Calculated properties

1. bare W(110), MoO2Cl2 adsorbed on a full inhibitor layer of butanethiol (bound by BuSH → C4H9* + S* + ½ H2; 2.7 per nm²), 1.48 nm² cell: transition-state theory on rev-vdW-DF2//r2SCAN+rVV10 (remark: not checked against measurements; the adsorbed precursor is ionized, so this holds only at about one per cell; with estimated vibrations) activation energy of non-dissociative desorption at 400 °C (Arrhenius) 0.63 eV, log10 of the molecular desorption rate constant in s⁻¹ at 250 °C 10.3, log10 of the molecular desorption rate constant in s⁻¹ at 400 °C 11.7, log10 of the molecular desorption rate constant in s⁻¹ at 550 °C 12.6
2. bare Co(0001), tricarbonyl(2,3-dimethylbutadiene)ruthenium adsorbed, 0.84 nm² cell: transition-state theory on r2SCAN+rVV10 activation energy of non-dissociative desorption at 250 °C (Arrhenius) 2.79 eV, log10(ν_des / s⁻¹) for desorption of the intact molecule at 250 °C 20.1, log10 of the molecular desorption rate constant in s⁻¹ at 150 °C -13.2, log10 of the molecular desorption rate constant in s⁻¹ at 250 °C -6.9, log10 of the molecular desorption rate constant in s⁻¹ at 350 °C -2.6, log10 of the molecular desorption rate constant in s⁻¹ at 450 °C 0.5
3. bare amorphous HfO2, MoOCl4 adsorbed, 1.19 nm² cell: transition-state theory on ωB97M-V//r2SCAN+rVV10 (remark: not checked against measurements; one patch of a glass that a learned potential made; the adsorbed molecule has a nearly broken bond) activation energy of non-dissociative desorption at 250 °C (Arrhenius) 2.85 eV, log10 of the molecular desorption rate constant in s⁻¹ at 150 °C -16.3, log10 of the molecular desorption rate constant in s⁻¹ at 250 °C -9.8, log10 of the molecular desorption rate constant in s⁻¹ at 350 °C -5.4, log10 of the molecular desorption rate constant in s⁻¹ at 450 °C -2.2
4. β-Si3N4(0001) with 6.0 OH and 6.0 NH per nm², acetic acid adsorbed, 1.50 nm² cell: transition-state theory on ωB97M-V//r2SCAN+rVV10 (remark: not checked against measurements; the slab has a lower form) activation energy of non-dissociative desorption at 250 °C (Arrhenius) 0.71 eV, log10 of the molecular desorption rate constant in s⁻¹ at 150 °C 8.2, log10 of the molecular desorption rate constant in s⁻¹ at 250 °C 9.8, log10 of the molecular desorption rate constant in s⁻¹ at 350 °C 10.9, log10 of the molecular desorption rate constant in s⁻¹ at 450 °C 11.7